H-Si(110) surface with each top Si atom singly terminated, etch step (*Si)Si(OH)3 + H2O(g) + NH3(g) → *SiH + NH3(g) + Si(OH)4(g) (H2O breaking the last Si-Si back bond, with NH3 as the proton's relay; once the site has reacted with 2 H2O), 1.25 nm² cell by r2SCAN+rVV10 (remark: its k-points omit Γ, so the gap may be too wide; may include the relief of strain in an etched pit) => E_HOMO of the reacted slab (E_vac = 0, any gas product removed) -5.35 eV, slab LUMO energy vs. vacuum after reaction, with any gas-phase product removed -3.23 eV
baddeleyite-type hafnium(IV) oxide, Ag_i, charge 0, spin 1/2, about C1 symmetry, nucleus: O with 3 Hf at 2.03 to 2.15 Å, 2.56 Å from the atom with the most spin by HSE06 hybrid DFT (remark: this charge is never the stable one) => isotropic part of the ¹⁷O hyperfine tensor -11.9 MHz, anisotropic ¹⁷O hyperfine coupling constant b (A∥ = a + 2b) -7.48 MHz, net unpaired spin inside the atomic Voronoi polyhedron 0.057 electrons, l = 0 projected spin population in the atom's PAW sphere 0.001 electrons, p contribution to the site's PAW-sphere spin magnetisation 0.032 electrons
low-cristobalite SiO2 (101) facet terminated by single silanols at 4.9/nm², surface O atom (bonded to 2 Si, and to Mg of the adsorbate; 1.7 Å below the adsorbate-free surface's top heavy atom) beside the adsorbed product of the step O-Mg(C5H5)* + O3 → O-Mg(C5H5O3)* (earlier: MgCp2 binds at O-H and loses Cp as CpH), coverage 0.61 per nm² by r2SCAN on r2SCAN+rVV10 geometries (remark: the product may have lower forms) => Bader charge on O in the ground state -1.65 e, atoms-in-molecules (AIM) charge on O with the core vacancy present and its charge counted -0.94 e
reaction Pt(CH3)2(cod)(g) + 10 H2O(g) → Pt(s) + 10 CO(g) + 19 H2(g), cod: 1,5-cyclooctadiene by r2SCAN+rVV10//rev-vdW-DF2 (remark: this method missed its lab check, putting depositions too far uphill) => reaction energy from total electronic energies 19.67 eV, free energy of reaction, ΔG_r, at 200 °C and a partial pressure of 1 bar for each gas 4.35 eV, free energy of reaction, ΔG_r, at 300 °C and a partial pressure of 1 bar for each gas 1.99 eV, free energy of reaction, ΔG_r, at 400 °C and a partial pressure of 1 bar for each gas -0.41 eV
a-InGaZnO4 functionalized with OH at 6.9 groups/nm², Si atom (in C2H7NSi; bonded to H and N, and to 2 O of the surface) of the adsorbed product of the step O-H* + O-SiH(NMe2)2* → (O)2SiH(NMe2)* + HNMe2 (earlier: SiH(NMe2)3 binds at O-H and loses NMe2 as HNMe2), coverage 0.86 per nm² by HSE06 ΔSCF on r2SCAN+rVV10 geometries (remark: not checked against measurements; one small patch, and a learned potential made the glass; the surface is metastable, as it has a lower form; the product may have lower forms) => Si 2p3/2 binding energy shift referenced to Si bonded to H and 3 N in gaseous SiH(NMe2)3 -0.19 eV
Co (cobalt metal) (Fm-3m), freestanding (110) thin film (t = 1.1 nm), 9 atomic layers by DFT (PBEsol) (remark: this method missed its lab check on elements' work functions) => workfunction ϕ 4.54 eV
alpha-aluminum(III) oxide (R-3c), Ga_Al-Va_O pair, net spin 1 μB at charge +1 and 0 μB at charge 0 by DD-r2SCAN (remark: one charge is never the lowest (negative U); such values missed their lab check) => Franck–Condon shift d_FC in charge state +1, from the geometry of charge state 0 1.92 eV, S_HR in charge state +1, from the geometry of charge state 0 54, ħω_eff, charge state q = +1, along the +1/0 configuration coordinate 30 meV, Franck–Condon shift d_FC in charge state 0, from the geometry of charge state +1 1.92 eV, S_HR in charge state 0, from the geometry of charge state +1 56, ħω_eff, charge state q = 0, along the +1/0 configuration coordinate 29 meV
amorphous GaZnO_x (Ga/Zn = 1/2), O atom (neighbours Ga at 1.84 Å (which has 4 O), Ga at 1.88 Å (3 O), Ga at 1.92 Å (4 O); 3.19 Å from the defect) at an O vacancy holding one H (charge 0; as H on metal; the missing O was bonded to 1 Ga and 2 Zn; nearest metals Zn at 1.2 Å, Ga at 1.7 Å, Zn at 2.5 Å, Zn at 3.3 Å and Ga at 3.4 Å) by r2SCAN meta-GGA (remark: not checked against measurements; a learned potential made the glass; it may ionize in a larger cell; this form is never the stable one in HSE06) => isotropic hyperfine interaction constant of the ¹⁷O nucleus -35.6 MHz, oxygen-17 principal hyperfine parameter A of smallest magnitude -27.9 MHz, intermediate-magnitude principal value of the ¹⁷O hyperfine tensor -28.1 MHz, oxygen-17 principal hyperfine parameter A of largest magnitude -50.9 MHz
amorphous InZnO_x (In/Zn = 5/1), O atom (neighbours In at 2.10 Å (which has 5 O), In at 2.11 Å (6 O), In at 2.14 Å (5 O), In at 2.34 Å (6 O); 2.11 Å from the defect) at an O vacancy (charge +2; the missing O was bonded to 4 In; nearest metals In at 2.1 Å, In at 2.4 Å, In at 2.6 Å, In at 3.1 Å and In at 3.1 Å) by HSE06 ΔSCF on r2SCAN geometries (remark: not checked against measurements; a learned potential made the glass; without the cell's charged background, about 0.2 eV higher per unit of positive charge) => O 1s binding energy relative to the average for oxygen in the defect-free film 0.76 eV
Si dangling bond with C, C, N back bonds plus an extra Cl, near the interface of nitrided SiO2 and 4H-SiC(11-20), 0.7 Å into the 4H-SiC from interface 1 by HSE06 hybrid DFT (remark: one site in one model; the site was built around H, so may be tight; a lower structure may be missing; includes a wider rearrangement of the stack; not checked against measurements) => reaction energy ΔE for passivation with Cl2 molecules as the atom reservoir (ΔE < 0 if exothermic, E_F at midgap in 4H-SiC) -3.23 eV, ΔE_pass for HCl → 1/2 H2 passivation (exothermic < 0), E_F at midgap of 4H-SiC -2.25 eV
MgO (magnesium monoxide), C_O, net spin 1 μB at charge +3 and 2 μB at charge +2, in a metastable form at charge +3 by HSE06 hybrid DFT (remark: it has rearranged away from the named sites; one charge is never the lowest (negative U)) => charge-state transition level (+3/+2) referenced to the VBM 1.29 eV, charge-state transition level (+3/+2) under the CBM 5.25 eV
ZrSiO4 (I41/amd), Cu on Si's site, with the pure elements as reservoirs by HSE06 hybrid DFT (remark: not checked against measurements) => formation energy with the Fermi level at midgap 8.27 eV, preferred defect charge q with the electron chemical potential at mid-gap -2 e, formation energy at the VBM for charge state +1 10.47 eV, formation energy at the VBM for charge state 0 10.97 eV, formation energy at the VBM for charge state -1 12.13 eV, formation energy at the VBM for charge state -2 14.73 eV
TaSi2 (tantalum disilicide) (P6_222), O bound to the Si vacancy, O next to 1 Si by r2SCAN meta-GGA (remark: not checked against measurements) => interstitial O–vacancy binding energy without zero-point correction (positive = attractive) 1.67 eV, ZPE-corrected binding energy of interstitial oxygen to the vacancy (positive for attraction) 1.68 eV
initially bare Mo(110), then modified (added F: 3.6 per nm²), recoil ejection of Mo from the surface, kick along the outward normal to the Mo atom, which has 10 Mo-Mo and 1 Mo-F bonds to the surface and lies 1.43 Å below the highest atom, 0.84 nm² cell at 0 K by r2SCAN+rVV10 on r2SCAN geometries (remark: the same calculation in r2SCAN missed its lab check on differences between elements' cohesive energies) => energy to remove a neutral Mo atom to infinity without relaxation 7.58 eV
substitutional N on an O site near the amorphous HfO2/amorphous InGaZn4O7 interface, 4.0 Å into the amorphous InGaZn4O7 from interface 2, at a site bonded to 1 Ga + 2 Zn by HISS (remark: one site in one model; includes a wider rearrangement of the stack; not converged with the cell's size; an unsure charge correction; the same calculation in HSE06 missed its lab check) => effective U for charge state +4 -0.07 eV
a-In–Ga–Zn–O with cation ratio In:Ga:Zn = 1:1:2, O atom (bonded to 2 Ga and 1 Zn; 3.37 Å from the defect) at an O vacancy with one H 2.2 Å away (charge -1; as H on metal; the missing O was bonded to 2 Ga and 1 Zn; the metals nearest to the vacant site are Ga at 1.6 Å, Zn at 1.7 Å, Ga at 2.7 Å, Zn at 3.1 Å and Zn at 3.2 Å) by LAK on r2SCAN geometries (remark: such values missed their lab check; a learned potential made the glass; metals trap two of the electrons, and in HSE06 such forms are almost never as stable as charge +1; includes a lasting rearrangement of the glass) => nuclear quadrupole coupling constant C_Q of ¹⁷O 4.83 MHz
aqueous cleavage of the Si-O bond of Si-OH at a corner of the cube Si8O12, whose other corners bear H (a cluster model of SiO2) by HF, 3 further explicit waters, etchant at 1 mol/L, an alternative to the lowest path found, associative path by PBE0-D3(BJ)/SMD//B3LYP-D4 (remark: this method missed its lab check) => effective activation Gibbs energy at 25 °C (maximum rise above the lowest preceding minimum, reactants included) 67.0 kJ mol⁻¹
a-In–Ga–Zn–O with cation ratio In:Ga:Zn = 1:1:4, Zn atom (neighbours O at 1.95, 1.97 and 1.97 Å; nearest metal Zn at 2.72 Å; 2.11 Å from the defect) at an O vacancy (charge +1; the missing O was bonded to 4 Zn; nearest metals Zn at 1.8 Å, Zn at 2.1 Å, Zn at 3.1 Å, Zn at 3.2 Å and In at 3.4 Å) by LAK on r2SCAN geometries (remark: a learned potential made the glass; it may ionize in a larger cell; this form is never the stable one in HSE06) => site-projected s spin magnetisation (PAW sphere) 0.057 electrons, p spin population ρ_p inside the atom's PAW sphere 0.052 electrons, n_d↑ − n_d↓ in the atom's PAW sphere 0.002 electrons
SiH3CH3* → CH3* + SiH3* on Si/CoSi2(111) (Si-terminated substrate, 16.1 added Si/nm²), 1.12 nm² cell by harmonic transition-state theory on RPBE//rev-vdW-DF2 => log10(k_rev/s⁻¹) at 300 °C, per site at unit coverages -10.6, log10 γ at 300 °C, γ = reaction probability per gas-surface collision -20.1
reaction 2 Ru(Me-amd)2(CO)2(g) + Si3H8(g) → Ru2Si3(s) + 4 CH3NCCH2(g) + 4 HCN(g) + 4 CO(g) + 10 H2(g), Me-amd: N,N'-dimethylacetamidinate by optB88-vdW//rev-vdW-DF2 (remark: this method missed its lab check, putting depositions too far uphill) => reaction energy from total electronic energies 14.35 eV, free energy of reaction, ΔG_r, at 200 °C and a partial pressure of 1 bar for each gas -0.42 eV, free energy of reaction, ΔG_r, at 300 °C and a partial pressure of 1 bar for each gas -3.00 eV, free energy of reaction, ΔG_r, at 400 °C and a partial pressure of 1 bar for each gas -5.60 eV
hydroxylated bixbyite In2O3(111), with 3.4 bridging OH per nm², band of the Hf-O stretch of OH bonded to Hf and In (mixed with the In-O stretch of OH bonded to Hf and In; one mode per cell) at the reacting site after the step O-H* + HfCl4 → O-HfCl3* + HCl, 1.8 nm² cell by DFT (PBEsol) (remark: not checked against measurements; the product may have lower forms) => IR intensity per cell with the field normal to the surface 1.0 km/mol
amorphous InGaO_x (In/Ga = 1/5), O atom (of a hydroxyl; neighbours Ga at 1.90 Å (which has 4 O), Ga at 2.06 Å (5 O); H at 0.977 Å; 0.98 Å from the defect) at interstitial H (charge +1; as a hydroxyl; nearest metals Ga at 2.4 Å, Ga at 2.6 Å, Ga at 2.9 Å, Ga at 2.9 Å and In at 3.1 Å), 1 eV broadening, energy scale calibrated to ZnO's measured peak by r2SCAN with half a core hole (remark: not checked against measurements; a learned potential made the glass; includes a lasting rearrangement of the glass) => O K-edge XAS peak cross-section (1st of 3 peaks) 1.23 Mb, O K-edge XAS peak cross-section (peak 2 of 3) 1.13 Mb, O K-edge XAS peak height (absolute cross section, 3rd of 3 peaks) 0.48 Mb
C diffusion along the coincidence-site-lattice interface between Ir(111) and Ta-terminated WC-structured TaN(0001), matched at 16:13 surface cells, rotated by 13.9°, TaN strained by 2.7% and 2.7% by DFT (PBEsol) (remark: the same calculation in r2SCAN missed its lab check; an idealized interface) => energy of substitutional C relative to the lowest-energy C configuration there 1.97 eV, interstitial carbon energy relative to the most stable carbon state there 0.00 eV
the reaction Rh(CH2CHCH2)* → Rh* + CH2CHCH2* on Si-terminated MnP-type RhSi(011) (axes b < a < c) precovered with 15.2 Si per nm², 1.58 nm² cell by r2SCAN+rVV10//rev-vdW-DF2 (remark: this method puts whole depositions too far uphill) => reaction energy with each species adsorbed separately -0.09 eV
outdiffusion of atomic nitrogen at the aluminum/rhodium-terminated RhAl(110) surface, 1.3 N atoms/nm², from its most stable site up to 2.15 Å deep to that on the surface by RPBE + harmonic transition-state theory on rescaled rev-vdW-DF2 geometries and vibrations (remark: not checked against measurements) => log₁₀ k (T = 200 °C, k in s⁻¹) 11.1, log₁₀ k (T = 300 °C, k in s⁻¹) 11.4, log₁₀ k (T = 400 °C, k in s⁻¹) 11.6
(2×1) phase of Cl-covered Ge(001), reaction P(SiH3)3(g) + Cl* → P(SiH3)2* + SiH3Cl(g) (exchange with a surface group; the two bonds swap partners) at a surface Ge atom, 2.56 nm² cell by ωB97M-V//r2SCAN+rVV10 (remark: not checked against measurements) => forward reaction barrier from the adsorbed state 0.57 eV, TS energy vs. separated reactants 0.06 eV, ΔE‡_rev (adsorbed products) 0.84 eV
amorphous Si3N4 at surface coverages of 4.3 nm⁻² for NH2 and 4.3 nm⁻² for NH, band of the antisymmetric Si-N stretch of N bonded to Hf and three Si (the higher in wavenumber of 2 such; 2 modes per cell) at the reacting site after the step N-H* + HfCl4 → N-HfCl3* + HCl, 1.2 nm² cell by DFT (PBEsol) (remark: not checked against measurements; one small patch, and a learned potential made the glass; the product may have lower forms; rough, from few k-points) => IR band intensity per simulation cell (sum over both field directions parallel to the surface) 720 km/mol
Ir(CH2CH)(C2H4)(ads) on Ir(100) by RPBE//rev-vdW-DF2 (remark: the same calculation in rev-vdW-DF2 missed its lab check) => E_f [reference phases: Ir(s), CH4(g), H2(g)] 3.67 eV
Al_Ir at the IrAl(110)/α-quartz SiO2(0001) coincidence interface with O-terminated SiO2, one antisite atom per 1.27 nm², matched at 10:6 surface cells, rotated by 0°, SiO2 strained by 1.4% and -0.6% by RPBE (remark: the same calculation in r2SCAN missed its lab check; an idealized interface, with no sites tried inside the SiO2; the partner has distorted; the conductor would break within itself first; the fracture surfaces are metastable; the bare oxygen-rich face may have a lower form) => antisite-induced change in W_sep per atom, Rice–Wang thermodynamic model, antisite on the IrAl fracture surface (negative if embrittling) 0.70 eV
amorphous InGaO_x (In/Ga = 1/1), In atom (neighbours O at 2.07, 2.07, 2.13, 2.17 and 2.18 Å; nearest metal Ga at 3.14 Å; 2.66 Å from the defect) at interstitial H (charge +1; as a hydroxyl; nearest metals In at 2.7 Å, In at 2.7 Å, In at 2.8 Å, Ga at 3.0 Å and Ga at 3.4 Å) by r2SCAN ΔSCF (remark: not checked against measurements; a learned potential made the glass; without the cell's charged background, about 0.2 eV higher per unit of positive charge) => In 3d binding energy relative to the average for indium in the defect-free film 0.34 eV
cubic ZnS (F-43m) with Cl/(Cl+S) = 1.56% (4.0×10²⁰ cm⁻³), periodic array of neutral dopants, at the undoped r2SCAN lattice by r2SCAN meta-GGA (remark: not checked against measurements) => Δ_SOC(E_F − E_C) for the undoped host with rigid bands at the same electron concentration n 0.000 eV
N diffusion along the coincidence interface of Ru(0001) with β-Si3N4(0001), matched at 25:3 surface cells, rotated by 30°, Si3N4 strained by 2.6% and 2.6% by DFT (PBEsol) (remark: the same calculation in r2SCAN missed its lab check; an idealized interface) => Q along [2-1-10] (formation + migration) 2.19 eV, Q along [01-10] (formation + migration) 2.19 eV, minimum activation energy over directions, referenced to bulk diffusion 1.13 eV, Q_gb,min − Q_bulk + E_seg -0.91 eV